Calculated properties

orthorhombic NaP in P212121; derived from AMSET without the carriers' screening of phonons (r2SCAN's bands fitted to HSE06's, with spin-orbit coupling), and from the phonons' Boltzmann equation (r2SCAN); p-type zT_max at 600 K with κ_lat extrapolated from 300 K 0.263